Ca4GeSe5 (I4), (110) surface, ending in half a plane of GeSe over CaSe by r²SCAN+rVV10 -> computed band gap energy at the crystal face 2.12 eV
NaGdO2(100) surface (I4_1/amd), NaGdO2 termination above NaGdO2 by r2SCAN meta-GGA -> computed band gap energy at the crystal face 3.64 eV
strontium selenogallate(001) surface (Cccm), a half-occupied layer of Sr termination above Se by r²SCAN+rVV10 -> computed band gap energy at the crystal face 2.18 eV
Sr2Cu2ZrS5(010) surface (C2/m), Sr2Cu2ZrS5 termination above Sr2Cu2ZrS5 by r2SCAN meta-GGA -> computed band gap energy at the crystal face 0.14 eV
SiTe (Cmc21), (010) surface, ending in Te over Si by r²SCAN+rVV10 -> computed band gap energy at the crystal face 0.66 eV
Tb3Si2S8I (C2/c), (20-1) surface, ending in S over S and S by r2SCAN meta-GGA (remark: 4f levels left out) -> computed band gap energy at the crystal face 2.68 eV
zinc azide(001) surface (P2_1/c), N termination above N, N (out of 3 N), N, 2 N (out of 3 N), Zn and N by r²SCAN+rVV10 -> computed band gap energy at the crystal face 3.85 eV
tellurium(11-20) surface (R-3), Te termination above Te and Te by r²SCAN+rVV10 -> computed band gap energy at the crystal face 0.59 eV